Calculated properties

- diamond (space group Fd-3m) doped with 1.56 at.% substitutional nitrogen on carbon sites (2.8×10²¹ atoms/cm³), neutral impurities periodically arranged on sites of 3m symmetry, undoped crystal's r2SCAN cell dimensions, no spin-orbit interaction: LAK on r2SCAN geometries (remark: not checked against measurements) N-projected weight of the conduction-band edge 5.2 %, CBM spin splitting (minority − majority) -0.259 eV
- N-doped 4H-SiC (P6₃mc, 1.0×10²¹ cm⁻³, 2.08% of Si sites substituted), ordered array of neutral impurities on hexagonal (h) sites, 4 nearest-neighbor C, pure host's r2SCAN lattice, local symmetry 3m, spin-orbit coupling neglected: HSE06 on r2SCAN geometries (remark: not checked against measurements; another form is close in energy, and other methods may prefer it) N-projected weight of the conduction-band edge 1.4 %, CBM spin splitting (minority − majority) 0.015 eV